Task: estimate the r2SCAN+rVV10 result for GeHfSi (space group Fdd2).
Answer: spin polarization of the current (negative for minority spin) 0.00 %, r.m.s. velocity on the Fermi surface 8.90 10⁵ m/s, minimum plasma frequency over all directions 5.72 eV, ρλ product 12.9 10⁻¹⁶ Ω m², resistivity times electron mean free path along the axis where the product is smallest 10.9 10⁻¹⁶ Ω m² and ρ0λ along the worst transport axis 14.8 10⁻¹⁶ Ω m²

Task: estimate the DFT-r2SCAN result for LuS (space group P-6m2).
Answer: spin polarization of the current (negative for minority spin) 1 %, minimum plasma frequency over all directions 2.92 eV, largest plasma energy ħω_p along any direction 3.19 eV, ρλ product 29.8 10⁻¹⁶ Ω m², resistivity times electron mean free path along the axis where the product is smallest 26.7 10⁻¹⁶ Ω m² and ρ0λ along the worst transport axis 31.6 10⁻¹⁶ Ω m²

Q: What does DFT-r2SCAN give for Au4MgZn3 (space group Im-3m)?
A: The spin polarization of the current (negative for minority spin) is 0.00 %, the minimum plasma frequency over all directions is 8.84 eV, the largest plasma energy ħω_p along any direction is 8.84 eV, the ρλ product is 9.3 10⁻¹⁶ Ω m², the resistivity times electron mean free path along the axis where the product is smallest is 9.3 10⁻¹⁶ Ω m² and the ρ0λ along the worst transport axis is 9.3 10⁻¹⁶ Ω m².

Task: estimate the DFT-r2SCAN result for C3MoTi3 (space group Cmcm).
Answer: spin polarization of the current (negative for minority spin) 0.00 %, minimum plasma frequency over all directions 2.64 eV, largest plasma energy ħω_p along any direction 3.32 eV, ρλ product 21.9 10⁻¹⁶ Ω m², resistivity times electron mean free path along the axis where the product is smallest 17.8 10⁻¹⁶ Ω m² and ρ0λ along the worst transport axis 25.7 10⁻¹⁶ Ω m²

Q: What does DFT-r2SCAN give for AgAl4 (space group R-3m)?
A: The spin polarization of the current (negative for minority spin) is 0.00 %, the minimum plasma frequency over all directions is 8.20 eV, the largest plasma energy ħω_p along any direction is 8.48 eV, the ρλ product is 9.1 10⁻¹⁶ Ω m², the resistivity times electron mean free path along the axis where the product is smallest is 8.6 10⁻¹⁶ Ω m² and the ρ0λ along the worst transport axis is 9.3 10⁻¹⁶ Ω m².

Q: What does r2SCAN+rVV10 give for BiGe2O6 (space group P-31m)?
A: The spin polarization of the current (negative for minority spin) is 0.00 %, the r.m.s. velocity on the Fermi surface is 4.11 10⁵ m/s, the minimum plasma frequency over all directions is 2.65 eV, the ρλ product is 24.1 10⁻¹⁶ Ω m², the resistivity times electron mean free path along the axis where the product is smallest is 18.7 10⁻¹⁶ Ω m² and the ρ0λ along the worst transport axis is 28.2 10⁻¹⁶ Ω m².

Task: estimate the DFT-r2SCAN result for H3NiSr (space group Pm-3m).
Answer: spin polarization of the current (negative for minority spin) 0.00 %, minimum plasma frequency over all directions 4.92 eV, largest plasma energy ħω_p along any direction 4.92 eV, ρλ product 14.3 10⁻¹⁶ Ω m², resistivity times electron mean free path along the axis where the product is smallest 14.3 10⁻¹⁶ Ω m² and ρ0λ along the worst transport axis 14.3 10⁻¹⁶ Ω m²

Q: What does r2SCAN+rVV10 give for FIr4Li5 (space group P63/mmc)?
A: The spin polarization of the current (negative for minority spin) is 0.00 %, the r.m.s. velocity on the Fermi surface is 6.66 10⁵ m/s, the minimum plasma frequency over all directions is 0.10 eV, the ρλ product is 9.1 10⁻¹⁶ Ω m², the resistivity times electron mean free path along the axis where the product is smallest is 6.1 10⁻¹⁶ Ω m² and the largest plasma energy ħω_p along any direction is 8.19 eV.

Task: estimate the DFT-r2SCAN result for C2LuTa (space group R-3m).
Answer: spin polarization of the current (negative for minority spin) 0.00 %, minimum plasma frequency over all directions 3.53 eV, largest plasma energy ħω_p along any direction 3.64 eV, ρλ product 27.3 10⁻¹⁶ Ω m², resistivity times electron mean free path along the axis where the product is smallest 25.4 10⁻¹⁶ Ω m² and ρ0λ along the worst transport axis 28.3 10⁻¹⁶ Ω m²

Task: estimate the DFT-r2SCAN result for NbNiH3 (space group Cmcm).
Answer: spin polarization of the current (negative for minority spin) 0.00 %, minimum plasma frequency over all directions 2.99 eV, largest plasma energy ħω_p along any direction 3.55 eV, ρλ product 16.6 10⁻¹⁶ Ω m², resistivity times electron mean free path along the axis where the product is smallest 14.0 10⁻¹⁶ Ω m² and ρ0λ along the worst transport axis 19.3 10⁻¹⁶ Ω m²

Q: What does r2SCAN+rVV10 give for GaSi2Sn2 (space group I-4)?
A: The spin polarization of the current (negative for minority spin) is 0.00 %, the r.m.s. velocity on the Fermi surface is 6.41 10⁵ m/s, the minimum plasma frequency over all directions is 4.00 eV, the ρλ product is 20.9 10⁻¹⁶ Ω m², the resistivity times electron mean free path along the axis where the product is smallest is 18.7 10⁻¹⁶ Ω m² and the ρ0λ along the worst transport axis is 22.2 10⁻¹⁶ Ω m².

Q: What does DFT-r2SCAN give for Ag2Te5 (space group R-3m)?
A: The spin polarization of the current (negative for minority spin) is 0.00 %, the minimum plasma frequency over all directions is 5.67 eV, the largest plasma energy ħω_p along any direction is 6.86 eV, the ρλ product is 11.6 10⁻¹⁶ Ω m², the resistivity times electron mean free path along the axis where the product is smallest is 9.5 10⁻¹⁶ Ω m² and the ρ0λ along the worst transport axis is 13.0 10⁻¹⁶ Ω m².

Task: estimate the DFT-r2SCAN result for Au6MgY2 (space group I4/mmm).
Answer: spin polarization of the current (negative for minority spin) 0.00 %, minimum plasma frequency over all directions 4.92 eV, largest plasma energy ħω_p along any direction 5.17 eV, ρλ product 15.7 10⁻¹⁶ Ω m², resistivity times electron mean free path along the axis where the product is smallest 15.4 10⁻¹⁶ Ω m² and ρ0λ along the worst transport axis 16.4 10⁻¹⁶ Ω m²

Q: What does DFT-r2SCAN give for InNTi3 (space group Pm-3m)?
A: The spin polarization of the current (negative for minority spin) is 0.00 %, the minimum plasma frequency over all directions is 1.00 eV, the largest plasma energy ħω_p along any direction is 1.00 eV, the ρλ product is 67.7 10⁻¹⁶ Ω m², the resistivity times electron mean free path along the axis where the product is smallest is 67.7 10⁻¹⁶ Ω m² and the ρ0λ along the worst transport axis is 67.7 10⁻¹⁶ Ω m².

Task: estimate the DFT-r2SCAN result for BPd4Pt2 (space group Fddd).
Answer: spin polarization of the current (negative for minority spin) 0.00 %, minimum plasma frequency over all directions 4.95 eV, largest plasma energy ħω_p along any direction 5.13 eV, ρλ product 9.7 10⁻¹⁶ Ω m², resistivity times electron mean free path along the axis where the product is smallest 9.2 10⁻¹⁶ Ω m² and ρ0λ along the worst transport axis 10.0 10⁻¹⁶ Ω m²

Q: What does r2SCAN+rVV10 give for Sc13Os3Te8 (space group P-4n2)?
A: The spin polarization of the current (negative for minority spin) is 0.00 %, the r.m.s. velocity on the Fermi surface is 1.47 10⁵ m/s, the minimum plasma frequency over all directions is 0.70 eV, the ρλ product is 71.7 10⁻¹⁶ Ω m², the resistivity times electron mean free path along the axis where the product is smallest is 61.3 10⁻¹⁶ Ω m² and the ρ0λ along the worst transport axis is 108.4 10⁻¹⁶ Ω m².

Q: What does r2SCAN+rVV10 give for KO6Sn2Tl (space group Fm-3m)?
A: The spin polarization of the current (negative for minority spin) is 0.00 %, the r.m.s. velocity on the Fermi surface is 2.66 10⁵ m/s, the minimum plasma frequency over all directions is 2.87 eV, the ρλ product is 19.6 10⁻¹⁶ Ω m², the resistivity times electron mean free path along the axis where the product is smallest is 19.6 10⁻¹⁶ Ω m² and the ρ0λ along the worst transport axis is 19.6 10⁻¹⁶ Ω m².

Q: What does DFT-r2SCAN give for N4Sc3Ti (space group Pm-3m)?
A: The spin polarization of the current (negative for minority spin) is 0.00 %, the minimum plasma frequency over all directions is 4.40 eV, the largest plasma energy ħω_p along any direction is 4.40 eV, the ρλ product is 17.8 10⁻¹⁶ Ω m², the resistivity times electron mean free path along the axis where the product is smallest is 17.8 10⁻¹⁶ Ω m² and the ρ0λ along the worst transport axis is 17.8 10⁻¹⁶ Ω m².

Q: What does r2SCAN+rVV10 give for S2Sb5Se5 (space group C2/m)?
A: The spin polarization of the current (negative for minority spin) is 0.00 %, the r.m.s. velocity on the Fermi surface is 6.63 10⁵ m/s, the minimum plasma frequency over all directions is 0.52 eV, the ρλ product is 43.6 10⁻¹⁶ Ω m², the resistivity times electron mean free path along the axis where the product is smallest is 21.2 10⁻¹⁶ Ω m² and the ρ0λ along the worst transport axis is 912.8 10⁻¹⁶ Ω m².

Task: estimate the DFT-r2SCAN result for Os4Al7Ge (space group P4mm).
Answer: spin polarization of the current (negative for minority spin) 0.00 %, minimum plasma frequency over all directions 2.06 eV, largest plasma energy ħω_p along any direction 3.45 eV, ρλ product 24.8 10⁻¹⁶ Ω m², resistivity times electron mean free path along the axis where the product is smallest 14.8 10⁻¹⁶ Ω m² and ρ0λ along the worst transport axis 37.7 10⁻¹⁶ Ω m²

Q: What does DFT-r2SCAN give for Ba2NbO6Zr (space group Fm-3m)?
A: The spin polarization of the current (negative for minority spin) is 0.00 %, the minimum plasma frequency over all directions is 3.42 eV, the largest plasma energy ħω_p along any direction is 3.42 eV, the ρλ product is 22.1 10⁻¹⁶ Ω m², the resistivity times electron mean free path along the axis where the product is smallest is 22.1 10⁻¹⁶ Ω m² and the ρ0λ along the worst transport axis is 22.1 10⁻¹⁶ Ω m².

Task: estimate the DFT-r2SCAN result for MoNTa (space group P4/nmm).
Answer: spin polarization of the current (negative for minority spin) 0.00 %, minimum plasma frequency over all directions 2.05 eV, largest plasma energy ħω_p along any direction 6.62 eV, ρλ product 13.2 10⁻¹⁶ Ω m², resistivity times electron mean free path along the axis where the product is smallest 9.3 10⁻¹⁶ Ω m² and ρ0λ along the worst transport axis 80.8 10⁻¹⁶ Ω m²

Q: What does DFT-r2SCAN give for N2NbTa (space group Pm)?
A: The spin polarization of the current (negative for minority spin) is 0.00 %, the minimum plasma frequency over all directions is 3.10 eV, the largest plasma energy ħω_p along any direction is 3.22 eV, the ρλ product is 35.9 10⁻¹⁶ Ω m², the resistivity times electron mean free path along the axis where the product is smallest is 32.8 10⁻¹⁶ Ω m² and the ρ0λ along the worst transport axis is 38.5 10⁻¹⁶ Ω m².

Task: estimate the DFT-r2SCAN result for AlB2-type lutetium diboride.
Answer: spin polarization of the current (negative for minority spin) 0.00 %, minimum plasma frequency over all directions 5.67 eV, largest plasma energy ħω_p along any direction 5.93 eV, ρλ product 10.9 10⁻¹⁶ Ω m², resistivity times electron mean free path along the axis where the product is smallest 10.3 10⁻¹⁶ Ω m² and ρ0λ along the worst transport axis 12.4 10⁻¹⁶ Ω m²